Computed values

1. TiSiO4 (Cmmm): DFT (PBEsol) (remark: doubtful: two programs disagree under PBEsol) static dielectric constant κ 128.1 [measured: Ti0.5Si0.5O2 (alloy): static permittivity = 23 (sol-gel film calcined at 600 C, 0.5 kHz to 13 MHz, approximate)]
2. Heusler Ni<sub>2</sub>MnSb: DFT (PBEsol) density of states within about 0.2 eV of the Fermi energy 0.551 states/eV per atom, Fermi-surface average of v<sub>F</sub> 4.528 10⁵ m/s, spin polarisation in the vicinity of the Fermi level -10.12 %, maximum spin magnetic moment on a single atom 3.478 Bohr magnetons